1. rhombohedral Bi2Te3 (R-3m), interstitial Ta: r2SCAN+rVV10 with HSE06 band edges (remark: a lower state may be missing; spin-orbit coupling matters here, and is left out; less sure for a partly filled d or f shell; a charge may not be stable; an unsure finite-size correction; this method missed its lab check) (5+/4+) transition level above the valence band 0.17 eV, (5+/4+) transition level below the conduction band 0.68 eV
2. atomic F adsorbed on Si-terminated MnP-type RhSi(011) (axes b < a < c) precovered with 10.1 F per nm², simulation cell of 1.58 nm² in the surface plane: r2SCAN+rVV10//rev-vdW-DF2 (remark: the same calculation in rev-vdW-DF2 missed its lab check on clean surfaces; the surface itself rearranges; the layer has a lower arrangement that the search missed; may include a further rebuilding of the surface) ΔE$_{ads}$ (negative for stable adsorption) -4.82 eV